Calculated properties

When Al<sub>4</sub>Ba<sub>2</sub>Si<sub>3</sub>Ge in P-4m2 is calculated with DFT-PBEsol, the V/N is 22 Å³ per atom.

When ZnRhMg in Imma is calculated with hybrid DFT (HSE06), the computed bandgap energy is 0.0 eV.

When Sr2K2AsPO8 in Amm2 is calculated with MACE-MPA-0 (machine-learned potential), the bulk elastic modulus is 59 GPa.

When LuYPAsO<sub>8</sub> in I-4m2 is calculated with PET-OMAD-S (machine-learned potential), the V/N is 12 Å³ per atom.